Calculated properties

vdW-DF2 run on CaSn2N2 in R-3m (remark: without LO-TO splitting) finished: highest-frequency Γ mode without LO–TO splitting = 495 cm⁻¹
PET-OMat-S (machine-learned potential) run on NbTaSi3C5 in P3m1 (remark: without LO-TO splitting) finished: highest-frequency Γ mode without LO–TO splitting = 784 cm⁻¹